First-principles data

MoHCp2 adsorbed on Mo/Si-terminated tetragonal MoSi2(110); rev-vdW-DF2; q_Bader(ads) -0.42 e; work function shift on adsorption at 1 adsorbate per 1.61 nm² -0.49 eV; upper end of the adsorbate's harmonic vibrational spectrum 3154 1/cm
cyclohexene adsorbed on α-cristobalite SiO2(101) with 4.9 single silanols per nm², coverage 0.61 per nm², intact; r2SCAN+rVV10; total Bader charge summed over the adsorbate atoms, net of nuclear charge 0.05 e; shift in the local vacuum level above the surface upon adsorption -0.22 eV
chain-C6 adsorbed on Al-terminated γ-TiAl(110), chain-C6: a chain of bare carbon atoms; rev-vdW-DF2; q_Bader(ads) -5.83 e; work function shift on adsorption at 1 adsorbate per 1.37 nm² 0.02 eV; upper end of the adsorbate's harmonic vibrational spectrum 1361 1/cm
TiCl adsorbed on N/Ti-terminated TiN(100); rev-vdW-DF2; q_Bader(ads) 0.14 e; work function shift on adsorption at 1 adsorbate per 1.07 nm² 0.42 eV; upper end of the adsorbate's harmonic vibrational spectrum 360 1/cm
GaCl₃ adsorbed on the bare (0001) facet of Ru, molecular adsorption, coverage 0.99 nm⁻²; r2SCAN+rVV10 (remark: at best metastable, as a reacted form is lower in r2SCAN+rVV10); total Bader charge summed over the adsorbate atoms, net of nuclear charge -0.45 e; work function change upon adsorption -0.11 eV
CCO adsorbed on Mo(111); rev-vdW-DF2; q_Bader(ads) -1.89 e; work function shift on adsorption at 1 adsorbate per 1.2 nm² 0.24 eV; upper end of the adsorbate's harmonic vibrational spectrum 1136 1/cm
Ta(NH2) adsorbed on N-terminated ε-TaN(10-11); rev-vdW-DF2; q_Bader(ads) 0.68 e; work function shift on adsorption at 1 adsorbate per 1.12 nm² -0.58 eV; upper end of the adsorbate's harmonic vibrational spectrum 3434 1/cm
TiF₄ adsorbed on the bare (0001) facet of Co, molecular adsorption, coverage 1.19 nm⁻²; r2SCAN+rVV10; total Bader charge summed over the adsorbate atoms, net of nuclear charge -0.65 e; work function change upon adsorption 0.58 eV; absolute net spin population of the adsorbate from Hirshfeld analysis 0.31 Bohr magnetons
Rh(acac)(cod) adsorbed on Rh(111) precovered with 2.5 CH3 per nm², 1.57 nm² cell, acac: acetylacetonate, cod: 1,5-cyclooctadiene; rev-vdW-DF2 (remark: the layer rearranges into a higher form than its reference, and a lower one may exist; the search may have missed a lower arrangement of the layer); q_Bader(ads) -0.37 e; adsorption-induced work function change -0.39 eV; upper end of the adsorbate's harmonic vibrational spectrum 3024 1/cm
CH₂N(CH₂)NH₂_ads on iridium (111); rev-vdW-DF2; q_Bader(ads) 0.05 e; work function shift on adsorption at 1 adsorbate per 1.03 nm² -1.10 eV; upper end of the adsorbate's harmonic vibrational spectrum 3382 1/cm
atomic P adsorbed on Si-terminated MnP-type RhSi(011) (axes b < a < c); rev-vdW-DF2; q_Bader(ads) -0.65 e; work function shift on adsorption at 1 adsorbate per 1.58 nm² 0.05 eV; upper end of the adsorbate's harmonic vibrational spectrum 311 1/cm
MoO₂Cl₂ on mono-Cl-terminated Ge(100)-(2×1), both dimer atoms carrying one Cl each, molecular adsorption, coverage 0.78 nm⁻²; r2SCAN+rVV10; total Bader charge summed over the adsorbate atoms, net of nuclear charge -0.04 e; shift in the local vacuum level above the surface upon adsorption -0.19 eV
SiCl4 adsorbed on GaN(0001), with H on three in four of the top Ga atoms, molecular adsorption, coverage 0.95 nm⁻²; r2SCAN+rVV10 (remark: the slab has an unscreened polarization field; at best metastable, as a reacted form is lower in r2SCAN+rVV10; a bond of the surface opens); total Bader charge summed over the adsorbate atoms, net of nuclear charge 0.05 e; shift in the local vacuum level above the surface upon adsorption -0.96 eV
SnMe(NMe2)3 adsorbed on hydroxylated α-Al2O3(0001), with 15.3 bridging OH per nm², molecular adsorption, coverage 0.73 nm⁻²; r2SCAN+rVV10; total Bader charge summed over the adsorbate atoms, net of nuclear charge 0.06 e; shift in the local vacuum level above the surface upon adsorption -0.17 eV
Br₂(ads) on β-Si₃N₄(0001), surface termination 6.0 NH₂/nm² + 6.0 NH/nm², molecular adsorption, coverage 0.67 nm⁻²; r2SCAN+rVV10; total Bader charge summed over the adsorbate atoms, net of nuclear charge -0.30 e; shift in the local vacuum level above the surface upon adsorption 0.85 eV
Si2H6 adsorbed on bare NiAl(110), coverage 1.08 per nm², intact; r2SCAN+rVV10 (remark: partly dissociated, with a bond stretched by over 18%; some Bader basins are ill defined); total Bader charge summed over the adsorbate atoms, net of nuclear charge -0.11 e
CHC* on Si-terminated PtSi(011) (setting with b < a < c); rev-vdW-DF2; q_Bader(ads) -0.77 e; work function shift on adsorption at 1 adsorbate per 1.58 nm² -0.24 eV; upper end of the adsorbate's harmonic vibrational spectrum 3364 1/cm
MeOH adsorbed on bare C54-TiSi2(001), molecular adsorption, coverage 0.64 nm⁻²; r2SCAN+rVV10 (remark: the thin slab distorts; the surface is metastable, as it has a lower form); total Bader charge summed over the adsorbate atoms, net of nuclear charge -0.01 e; work function change upon adsorption -0.50 eV
NH₃ adsorbed on single-layer MoSe₂ without a substrate, molecular adsorption, coverage 0.66 nm⁻²; r2SCAN+rVV10; total Bader charge summed over the adsorbate atoms, net of nuclear charge 0.02 e; shift in the local vacuum level above the surface upon adsorption -0.41 eV
Si(CH3)(N(C(CH3)(NCH(CH3)2))(CH(CH3)2)) adsorbed on Cu(111); rev-vdW-DF2; q_Bader(ads) 0.19 e; work function shift on adsorption at 1 adsorbate per 1.41 nm² -1.25 eV; upper end of the adsorbate's harmonic vibrational spectrum 3086 1/cm
CHCHCHCHC(ads) on TiSi(210) (Si-term., b < c < a); rev-vdW-DF2; q_Bader(ads) -2.50 e; work function shift on adsorption at 1 adsorbate per 0.97 nm² -0.26 eV; upper end of the adsorbate's harmonic vibrational spectrum 3059 1/cm
CH₂C(CH₂)NH on the Si-terminated (111) surface of CoSi₂; rev-vdW-DF2; q_Bader(ads) -1.18 e; work function shift on adsorption at 1 adsorbate per 1.12 nm² -0.64 eV; upper end of the adsorbate's harmonic vibrational spectrum 3345 1/cm
CF₄ adsorbed on NH₂/NH₃-terminated AlN(0001), 3 NH₂ and 1 NH₃ per 4 top Al atoms, molecular adsorption, coverage 1.00 nm⁻²; r2SCAN+rVV10 (remark: the slab has an unscreened polarization field); total Bader charge summed over the adsorbate atoms, net of nuclear charge -0.02 e; shift in the local vacuum level above the surface upon adsorption 0.00 eV
Sc(CH₃)Br₂* on Al/Sc-terminated Al₃Sc(111); rev-vdW-DF2; q_Bader(ads) -0.50 e; work function shift on adsorption at 1 adsorbate per 1.16 nm² 0.09 eV; upper end of the adsorbate's harmonic vibrational spectrum 2902 1/cm